Calculated properties

Compound & System & Method & Remark & Result \\
\hline
ZnO (P63mc) with Hf on 2.78% of the Zn sites (1.2×10²¹ cm⁻³) & periodic array of neutral dopants, at the undoped r2SCAN lattice, no spin-orbit coupling & TASK on r2SCAN geometries & not checked against measurements & Fermi level above the conduction band edge (undoped host with as many electrons in rigid bands) 1.615 eV; density of states at the Fermi level (undoped host with as many electrons in rigid bands) 3e+21 per eV per cm³ \\
amorphous In-Ga-Zn-O (In:Ga:Zn = 2:1:2) & O atom (neighbours In at 2.03 Å (which has 4 O), In at 2.12 Å (5 O), In at 2.25 Å (5 O), In at 2.30 Å (6 O); 1.85 Å from the defect) at an O vacancy (charge +2; the missing O was bonded to 2 In and 1 Zn; nearest metals In at 2.3 Å, In at 2.4 Å, Zn at 2.8 Å, In at 2.8 Å and In at 3.1 Å) & HSE06 ΔSCF on r2SCAN geometries & not checked against measurements; a learned potential made the glass; without the cell's charged background, about 0.2 eV higher per unit of positive charge & core-level O 1s binding-energy shift (relative to its element's mean in the defect-free film) 0.73 eV \\